DFT results

monoclinic Na₂H₂S₃O₁₀F₂ [P2/c] by DFT (r2SCAN) -> ε_elec from r2SCAN 2.09
rhombohedral NaLaSe₂ [R3̄m] by DFT (r2SCAN) -> theoretical band gap 2.5 eV
orthorhombic Ba₂Lu₂O₅ [Cmcm] by hybrid DFT (HSE06) -> magnetic moment 0.0 μ_B/atom
ZrRuGe [Ima2] by DFT (r2SCAN) -> magnetic moment 0.0 μ_B/atom
orthorhombic IrS₂ [Pnma] by DFT (r2SCAN) -> theoretical direct gap Eg^dir 0.74 eV; vs observed: optical gap 0.9 eV (298 K)
tetragonal NaLaVO₄ [P4/nmm] by r2SCAN+rVV10 -> maximum magnetic moment on an individual atom 0.66 Bohr magnetons, magnetisation μ0M 0.00 T, energy of the lowest non-ferromagnetic order relative to the ferromagnetic state -70 meV per magnetic atom
Nb5Al3B [P63/mcm] by PET-OMAD, quasi-harmonic to first order, on a structure that the potential relaxed and DFT didn't -> thermal expansion coefficient along the c axis at 300 K from a machine-learned potential 8.1 ppm/°C
monoclinic MgTi₂N₂Cl₄ [C2/m] by r2SCAN+rVV10 -> mass density 2.63 g cm⁻³, energy above the convex hull of competing phases 181 meV/atom, crystal binding energy relative to isolated atoms 4.76 eV atom⁻¹
rhombohedral Rb₂LiWBr₆ [R3m] by DFT (r2SCAN) -> cell volume per atom 31 A^3/atom
KAlSiO4 [P31c] by hybrid DFT (HSE06) -> theoretical band gap 6.3 eV
monoclinic Pb₂RuI₆ [P2₁/c] by r2SCAN+rVV10 -> theoretical band gap 1.3 eV
hexagonal LaFeNi₃Cu [P6̄m2] by DFT (r2SCAN) -> cell volume per atom 15 A^3/atom
KCN [Cc] by hybrid DFT (HSE06) -> theoretical band gap 6.8 eV
HfZrO2F4 [Imm2] by DFT (r2SCAN) -> mass density 6.05 g cm⁻³, energy above the convex hull of competing phases 50 meV/atom, crystal binding energy relative to isolated atoms 6.56 eV atom⁻¹
hexagonal Ga₂SeS [P6₃mc] by DFT (r2SCAN) -> mass density 4.31 g cm⁻³, energy above the convex hull of competing phases 11 meV/atom, crystal binding energy relative to isolated atoms 3.51 eV atom⁻¹
tetragonal MgHg₂ [I4/mmm] by DFT (r2SCAN) -> bulk modulus B 51 GPa
tetragonal CsHgPb [I4̄] by DFT (r2SCAN) -> ΔEf -0.2 eV atom⁻¹
rhombohedral Ba₆EuTe₇ [R3̄] by DFT (PBE) -> magnetic moment 0.5 μ_B/atom
orthorhombic KHSO₄ [P2₁2₁2₁] by DFT (r2SCAN) -> mass density 2.19 g cm⁻³, crystal binding energy relative to isolated atoms 4.15 eV atom⁻¹; vs observed: KHSO4 (mercallite, Pbca): density 2.322 g/cm³
orthorhombic Li₂Se [Pnma] by hybrid DFT (HSE06) -> ΔEf -1.3 eV atom⁻¹; vs observed: Li2Se (CaF2 structure (C1), Fm-3m): formation enthalpy -417 kJ/mol (298 K)
ScTiRu2 [Fm-3m] by DFT (r2SCAN) -> magnetic moment 0.0 μ_B/atom
monoclinic Ta₂VRu₃ [P2/m] by DFT (PBE) -> energy of the lowest non-ferromagnetic order relative to the ferromagnetic state 1 meV per magnetic atom
CsCrBr3 [C2/c] by r2SCAN+U+rVV10 -> theoretical band gap 1.4 eV
NaBaTiNbO6 [R3m] by DFT (r2SCAN) -> magnetic moment 0.0 μ_B/atom